Computed values

r2SCAN+rVV10 predicts that amorphous Zr56La36Hf8 oxide (remark: a learned potential made the glass) has a density of 6.008 g/cm³, a Young's modulus of 109.973 GPa, a mean coordination of the cations of 6.580, a mean bond length of 2.269 Å and a formation energy of -3.715 eV/atom.
r2SCAN+rVV10 predicts that a-Ge25Si22Se53 (remark: a learned potential made the glass) has an electronic dielectric constant of 8.02 and a static dielectric constant of 13.2.
HSE06 gives C on O's site in amorphous InGaZnO4 (remark: this method failed its lab check; a learned potential made the glass; often metastable) a standard deviation over sites of the transition level above valence band (+2/+1) of 0.49 eV, a standard deviation over sites of the transition level above valence band (+1/0) of 0.27 eV, a standard deviation over sites of the transition level above valence band (0/-1) of 0.59 eV, a standard deviation over sites of the transition level above valence band (-1/-2) of 0.37 eV, a standard deviation over sites of the transition level above valence band (+1/-1) of 0.31 eV and a standard deviation over sites of the transition level above valence band (0/-2) of 0.41 eV.
r2SCAN+rVV10 gives amorphous 41.8In2O3·34HfO2·24.1SiO2 (remark: a learned potential made the glass) a density of 6.68 g/cm³.
r2SCAN+rVV10 predicts that amorphous Si79Sr16Mg5 oxynitride with 54% N (remark: a learned potential made the glass) has a harmonic heat capacity (100 K) of 0.212 J/(g K), a harmonic heat capacity (150 K) of 0.340 J/(g K), a harmonic heat capacity (200 K) of 0.451 J/(g K), a harmonic heat capacity (250 K) of 0.546 J/(g K), a harmonic heat capacity (300 K) of 0.625 J/(g K) and a harmonic heat capacity (400 K) of 0.743 J/(g K).
r2SCAN+rVV10 predicts that amorphous Hf82La18 oxynitride with 32% N (remark: a learned potential made the glass) has a density of 9.170 g/cm³, a Young's modulus of 146.583 GPa, a mean coordination of the cations of 6.088, a mean bond length of 2.208 Å and a formation energy of -3.070 eV/atom.
r2SCAN+rVV10 gives a-Sn6Se94 (remark: a learned potential made the glass) a density of 4.336 g/cm³, a Young's modulus of 12.001 GPa, a mean coordination of 2.133, a mean bond length of 2.408 Å and a formation energy of 0.027 eV/atom.
HSE06 gives C on O's site in amorphous Al3O3N (mean over sites) (remark: this method missed its lab check in oxides; a learned potential made the glass) a vertical level above valence band (charge -1 to 0) of 0.77 eV, a vertical level below conduction band (charge -1 to 0) of 3.78 eV, a vertical level above valence band (charge -2 to -1) of 1.57 eV and a vertical level below conduction band (charge -2 to -1) of 3.00 eV.